monoclinic hafnium dioxide (space group P2_1/c), Br_{O}, charge state -1, at the O site coordinated by 3 Hf at 2.04–2.14 Å | r²SCAN (remark: such values missed their lab check, which had only other elements; the frozen core may make Hf's shifts 10 to 20% too large) | Hf 4f binding energy shift from the defect-free crystal in the initial-state approximation, for one atom 5.2 Å from the defect centre (lower value of 2 site types at this distance): -0.92 eV | Hf 4f BE(defective) − BE(pristine), initial state only, single atom, higher-valued of 2 kinds of site at 5.2 Å from the defect centre: -0.62 eV